First-principles data

orthorhombic Pt2CuGe [Fmmm, No. 69] by r2SCAN meta-GGA => electrons per atom (filled shells, Pt 5d) 9.0, band centre from the Fermi level (filled shells, Pt 5d) -3.93 eV, electrons per atom (filled shells, Cu 3d) 9.7, band centre from the Fermi level (filled shells, Cu 3d) -3.07 eV, electrons per atom (filled shells, Ge 4s) 1.5, band centre from the Fermi level (filled shells, Ge 4s) -9.86 eV
tetragonal Sc3PdPt2 [P4/mmm, No. 123] by r2SCAN meta-GGA => electrons per atom (filled shells, Sc 3d) 1.8, band centre from the Fermi level (filled shells, Sc 3d) -2.90 eV, electrons per atom (filled shells, Pd 4d) 9.3, band centre from the Fermi level (filled shells, Pd 4d) -3.60 eV, electrons per atom (filled shells, Pt 5d) 9.0, band centre from the Fermi level (filled shells, Pt 5d) -3.90 eV